RbLiCuSe2 (space group I-4m2); DFT-PBEsol (remark: without LO-TO splitting); highest phonon wavenumber at q = 0 (without LO–TO splitting): 396 cm⁻¹
F (space group Fmmm); rev-vdW-DF2; volume per atom: 14.3 Å³ per atom
AuAgNi2In (space group R3m); DFT-PBEsol; volume per atom: 15.3 Å³ per atom
Hf2RuPdP2 (space group P-4m2); PBEsol+DMFT; highest long-lived on-site d-electron moment in the paramagnetic (PM) phase: 0.000 Bohr magnetons; instantaneous d-shell moment (maximum over sites): 1.437 Bohr magnetons
Ba2VO3H (space group Immm); TM; net magnetization: 0.00 Bohr magnetons per atom
Nb3W2 (space group I4/mmm); BLYP; DOS within ~0.2 eV of EF: 0.858 states/eV per atom
CdS2O7 (space group P-1); TASK (remark: doubtful); hole eff. mass (directional harmonic avg.): 3.473 m_0
LuCoGe3 (space group I4mm); DFT (LDA); volume per atom: 16.4 Å³ per atom
BaSrSc4O8 (space group P-31m); SCAN+rVV10; ΔEf: -3.54 eV/atom
SrLaAgZn (space group Cm); r2SCAN+SOC; DOS within ~0.4 eV of EF: 0.863 states/eV per atom
Ti2RuNiBi2 (space group I-42d), under biaxial strain of +0.8% in the (001) plane; DFT-r2SCAN; hole eff. mass (directional harmonic avg.): 0.645 m_0; E_strained − E_unstrained: 1.683 meV atom⁻¹; average in-plane stress (σxx + σyy)/2 (tensile > 0): 1.728 GPa
Sc2CoNiZn2 (space group Pmma); DFT-r2SCAN; a: 5.134 Å; unit-cell edge length b: 5.010 Å; c lattice constant: 6.883 Å; calculated density: 6.346 g cm⁻³; mean nearest-neighbour (NN) spacing: 2.599 Å
Hf5C4N (space group Immm); DFT-PBEsol; DOS within ~0.2 eV of EF: 0.152 states/eV per atom; Hill shear modulus: 203.2 GPa; Young's modulus (Voigt–Reuss–Hill average): 482.1 GPa; isotropic Poisson ratio (VRH): 0.186; longitudinal sound speed in the polycrystalline material: 6.337 km/s; isotropic aggregate VS: 3.936 km/s
Gd2Cu2S5 (space group P42/m); PET-OMat-S (machine-learned potential); bulk modulus B: 69 GPa
Sc5HfCu4 (space group P4/mmm); AM05; calculated energy gap: 0.00 eV
YPt2B2C (space group I4/mmm), -2% uniaxial strain along [001]; DFT-r2SCAN; DOS within ~0.2 eV of EF: 0.333 states/eV per atom; E_strained − E_unstrained: 5.175 meV atom⁻¹; uniaxial stress (tension positive): -6.188 GPa
Au9In4 (space group P-43m), +3% biaxial strain in the (001) plane, other dimensions held; DFT-r2SCAN; DOS within ~0.4 eV of EF: 0.247 states/eV per atom; E_strained − E_unstrained: 22.04 meV atom⁻¹; average in-plane stress (σxx + σyy)/2 (tensile > 0): 5.361 GPa
NbCuCo (space group P63/mmc); DFT-HSE06; calculated energy gap: 0.00 eV
Co8NiAg (space group P3m1), under biaxial strain of +2% in the (11-20) plane; DFT-PBEsol; lattice strain Δd/d0 of the (11-20) planes: -1.386 %
NaZnCdInS4 (space group P1), P1 order with 80% unlike pairs; DFT-PBEsol (remark: doubtful: it relaxed to a cell whose proportions differ from the given one's by over 8%); hole eff. mass (directional harmonic avg.): 0.712 m_0; configurational energy (Cm ordering taken as zero): 7.004 meV atom⁻¹
Hf2TaVS8 (space group P3m1), at the lattice parameters of Hf2TaZrS8; PBEsol+DMFT; highest long-lived on-site d-electron moment in the paramagnetic (PM) phase: 1.282 Bohr magnetons; instantaneous d-shell moment (maximum over sites): 2.037 Bohr magnetons; mass enhancement factor: 2.055
Rb4AuH3 (space group Fmmm), at the lattice parameters of Cs4AuH3; r2SCAN50; calculated minimum vertical band gap: 5.262 eV
alpha-TeO2; LAK; hole eff. mass (directional harmonic avg.): 2.120 m_0; median optical transition energy E_med: 6.772 eV
CsUZrTe5 (space group Pmma); DFT-r2SCAN; DOS within ~0.4 eV of EF: 0.528 states/eV per atom; spin polarization around the Fermi energy: 49.57 %; max. atomic spin moment ms: 2.282 Bohr magnetons
rhombohedral BiFeO3 (space group R3c), [0001]–[11-20] shear strain: +3.6%; DFT-HSE06; calculated energy gap: 3.50 eV
SiO2 (space group P21); DFT-PBEsol (remark: doubtful); hole eff. mass (directional harmonic avg.): 2.370 m_0
Cu2HgSiSeS2Te (space group Cm); PET-OMAD-S (machine-learned potential); volume per atom: 21.6 Å³ per atom
Rb2MgHgF6 (space group Fm-3m); PBEsol+D3; bulk modulus B: 66 GPa
C2CdN2 (space group P42/mnm); HSE06+D3; hole eff. mass (directional harmonic avg.): 1.092 m_0
NiAgCu12Ge2 (space group Imm2), under biaxial strain of -3.6% in the (001) plane; DFT-PBEsol; DOS within ~0.4 eV of EF: 0.337 states/eV per atom; E_strained − E_unstrained: 25.06 meV atom⁻¹; average in-plane stress (σxx + σyy)/2 (tensile > 0): -9.178 GPa
Ba2SnI6 (space group R-3m); rev-vdW-DF2 (remark: doubtful); hole eff. mass (directional harmonic avg.): 1.480 m_0
Hf2ZrTi3Sn3 (space group Amm2); DFT-r2SCAN; a: 3.847 Å; unit-cell edge length b: 12.93 Å; c lattice constant: 7.441 Å; calculated density: 8.507 g cm⁻³; mean nearest-neighbour (NN) spacing: 2.819 Å